Calculations on Sn substitutional for Si at the C11b WSi₂ (211) twin boundary (Γ = 1/0.85 atoms/nm²) with RPBE (remark: not checked against measurements) yield a segregation energy at the most stable site, relative to a substitutional site in bulk WSi₂ (negative = favorable segregation) of -1.12 eV.